First-principles data

With r²SCAN, we obtain for iodine substituting for selenium (site 5 of 5) in triclinic Hg6SSe5 [P1] (1 in 10) a substitutional energy of 0.1 eV.